First-principles data

At the ensemble Monte Carlo (on r²SCAN's valleys corrected by HSE06) level, InGeO3 (P-31m) shows a relative decrease in electron velocity between the peak-velocity field and twice that field of 36 %, a peak electron drift velocity of 2.76 10⁷ cm/s, a field E at which electron vd reaches 90% of v_max of 220 kV/cm, a Monte Carlo electron mobility along the field of 340 cm2/V·s, a field Ep at the maximum of the electron velocity-field characteristic of 310 kV/cm and an average electron energy at 100 kV/cm of 0.068 eV.
At the ensemble Monte Carlo (on r²SCAN's valleys corrected by HSE06) level, defect chalcopyrite CdGa2S4 (I-4) shows a relative decrease in electron velocity between the peak-velocity field and twice that field of 26 %, a peak electron drift velocity of 1.695 10⁷ cm/s, a field E at which electron vd reaches 90% of v_max of 67 kV/cm, a Monte Carlo electron mobility along the field of 330 cm2/V·s, a field Ep at the maximum of the electron velocity-field characteristic of 89 kV/cm and an average electron energy at 100 kV/cm of 0.416 eV.
At the ensemble Monte Carlo (on r²SCAN's valleys corrected by HSE06) level, GaZn2NaSe4 (I-42m) shows a relative decrease in electron velocity between the peak-velocity field and twice that field of 30 %, a peak electron drift velocity of 1.62 10⁷ cm/s, a field E at which electron vd reaches 90% of v_max of 33 kV/cm, a Monte Carlo electron mobility along the field of 530 cm2/V·s, a field Ep at the maximum of the electron velocity-field characteristic of 43 kV/cm and an average electron energy at 100 kV/cm of 0.859 eV.
At the ensemble Monte Carlo (on r²SCAN's valleys corrected by HSE06) level, ZnCu2SiSe2S2 (C2) shows a relative decrease in electron velocity between the peak-velocity field and twice that field of 19 %, a peak electron drift velocity of 1.56 10⁷ cm/s, a field E at which electron vd reaches 90% of v_max of 26 kV/cm, a Monte Carlo electron mobility along the field of 730 cm2/V·s, an average electron energy at 100 kV/cm of 0.497 eV and an average electron velocity over the first 50 nm at 100 kV/cm of 2.61 10⁷ cm/s.
According to ensemble Monte Carlo (on r²SCAN's valleys corrected by HSE06), BiAgOSe (P4/nmm) has a relative decrease in electron velocity between the peak-velocity field and twice that field of 29 %, a peak electron drift velocity of 1.46 10⁷ cm/s, a field E at which electron vd reaches 90% of v_max of 65 kV/cm, a Monte Carlo electron mobility along the field of 250 cm2/V·s, a field Ep at the maximum of the electron velocity-field characteristic of 88 kV/cm and an average electron energy at 100 kV/cm of 0.346 eV.
At the ensemble Monte Carlo (on r²SCAN's valleys corrected by HSE06) level, BeHg3S4 (I-42m) shows a relative decrease in electron velocity between the peak-velocity field and twice that field of 30 %, a peak electron drift velocity of 1.99 10⁷ cm/s, a field E at which electron vd reaches 90% of v_max of 37 kV/cm, a Monte Carlo electron mobility along the field of 570 cm2/V·s, a field Ep at the maximum of the electron velocity-field characteristic of 48 kV/cm and an average electron energy at 100 kV/cm of 0.998 eV.
According to ensemble Monte Carlo (on r²SCAN's valleys corrected by HSE06), chalcopyrite GaSb0.5As0.5 has a relative decrease in electron velocity between the peak-velocity field and twice that field of 29 %, a peak electron drift velocity of 1.69 10⁷ cm/s, a field E at which electron vd reaches 90% of v_max of 1.0 kV/cm, a Monte Carlo electron mobility along the field of 20000 cm2/V·s, a field Ep at the maximum of the electron velocity-field characteristic of 1.5 kV/cm and an average electron energy at 100 kV/cm of 0.752 eV.
According to ensemble Monte Carlo (on r²SCAN's valleys corrected by HSE06), AlHg2CuS4 (I-4) has a relative decrease in electron velocity between the peak-velocity field and twice that field of 27 %, a peak electron drift velocity of 1.73 10⁷ cm/s, a field E at which electron vd reaches 90% of v_max of 32 kV/cm, a Monte Carlo electron mobility along the field of 560 cm2/V·s, a field Ep at the maximum of the electron velocity-field characteristic of 44 kV/cm and an average electron energy at 100 kV/cm of 0.842 eV.
At the ensemble Monte Carlo (on r²SCAN's valleys corrected by HSE06) level, SnRbCsS3 (C2/m) shows a relative decrease in electron velocity between the peak-velocity field and twice that field of 9 %, a peak electron drift velocity of 0.556 10⁷ cm/s, a field E at which electron vd reaches 90% of v_max of 180 kV/cm, a Monte Carlo electron mobility along the field of 39 cm2/V·s, an average electron energy at 100 kV/cm of 0.060 eV and an average electron velocity over the first 50 nm at 100 kV/cm of 0.34 10⁷ cm/s.
At the ensemble Monte Carlo (on r²SCAN's valleys corrected by HSE06) level, SnCa2O4 (Pbam) shows a relative decrease in electron velocity between the peak-velocity field and twice that field of 25 %, a peak electron drift velocity of 2.21 10⁷ cm/s, a field E at which electron vd reaches 90% of v_max of 440 kV/cm, a Monte Carlo electron mobility along the field of 160 cm2/V·s, a field Ep at the maximum of the electron velocity-field characteristic of 590 kV/cm and an average electron energy at 300 kV/cm of 0.092 eV.